monoclinic Cs2GeSe3 [C2/m], (001) facet, outermost layer half a plane of Se, subsurface CsGe | r2SCAN+rVV10 | mean in-plane tensile surface stress 0.3 N/m
orthorhombic GaNiY [Pnma], (001) facet, outermost layer Y, subsurface NiGa | r²SCAN | mean in-plane tensile surface stress 1.8 N/m
monoclinic Mo2Gd2C3 [C2/m], (001) facet, outermost layer Mo, subsurface C | r²SCAN | mean in-plane tensile surface stress 1.2 N/m
monoclinic CrMnY2O6 [P2_1/c], (010) facet, outermost layer 2 O, subsurface Y, pattern: 1 of 2 that end so | r2SCAN+U | mean in-plane tensile surface stress 0.0 N/m